Computed values

- monoclinic Fe6Zn (space group C2/m): r²SCAN formation energy 0.00 eV per atom
- V3Mn3Ga2 (space group Pn-3m): r²SCAN formation energy -0.30 eV per atom
- triclinic NiO6SiW (space group P-1): r2SCAN+U formation energy -2.26 eV per atom
- orthorhombic GaSi5 (space group Pmma): r²SCAN formation energy 0.04 eV per atom
- trigonal AlCaFeGe2 (space group P3m1): r²SCAN formation energy -0.28 eV per atom
- orthorhombic dysprosium vanadate (space group Cmc21): r²SCAN formation energy -3.14 eV per atom
- hexagonal Ba3H5 (space group P63/mcm): r²SCAN formation energy -0.57 eV per atom
- BaMn3Se4 (space group Pnma): r²SCAN formation energy -1.24 eV per atom
- triclinic BiO2Se (space group P1): r2SCAN+rVV10 formation energy -1.05 eV per atom
- hexagonal N5WY3 (space group P63mc): r²SCAN formation energy -1.55 eV per atom
- SrB2O3(OH)2 (space group P212121), no spin: r2SCAN+rVV10 formation energy -2.37 eV per atom
- Mn3Co4Ge6 (space group Cmm2): r²SCAN formation energy -0.08 eV per atom
- tetragonal AsB2V5 (space group I4/mcm): GGA-PBEsol formation energy -0.76 eV per atom
- orthorhombic Al2BeGeO6 (space group Pnma), non-spin-polarized: HSE formation energy -2.67 eV per atom
- Cu2Cd2SnSe5 (space group C2), no spin: r2SCAN+rVV10 formation energy -0.49 eV per atom
- Rh4SnTe3 (space group P63/mmc): r²SCAN formation energy -0.39 eV per atom
- tetragonal Nb3NiSi2 (space group I4/mmm): r²SCAN formation energy -0.61 eV per atom
- rhombohedral OsTeTh2 (space group R-3m): r2SCAN+rVV10 formation energy -0.94 eV per atom
- Bi5V2O12 (space group C2): r2SCAN+U formation energy -1.72 eV per atom
- PdPb2Se (space group R-3m): r2SCAN+rVV10 formation energy -0.28 eV per atom
- SrAuSnF7 (space group P1): r²SCAN formation energy -2.77 eV per atom
- Co4GeSi (space group Pna21): GGA-PBEsol formation energy -0.32 eV per atom
- triclinic Ag2AlBO4 (space group P-1): r²SCAN formation energy -1.86 eV per atom
- CrTiMoO6 (space group P21/c): r2SCAN+U formation energy -2.50 eV per atom
- hexagonal BCoMnO5 (space group P63mc): r2SCAN+U formation energy -1.65 eV per atom
- Ba3MgO4 (space group P4/nmm): r²SCAN formation energy -2.78 eV per atom
- monoclinic BiO5ScSn (space group P21/m): r2SCAN+rVV10 formation energy -2.38 eV per atom
- monoclinic Co2CsF2LiO10Si4 (space group C2/m): r2SCAN+U+rVV10 formation energy -2.77 eV per atom
- rhombohedral HgInTe2 (space group R-3m): r2SCAN+rVV10 formation energy -0.29 eV per atom
- monoclinic AsCu2F (space group P21): r2SCAN+rVV10 formation energy -0.72 eV per atom
- CSb3 (space group C2/m): r2SCAN+rVV10 formation energy 0.67 eV per atom
- monoclinic CuLa3O5 (space group C2/m): r²SCAN formation energy -3.13 eV per atom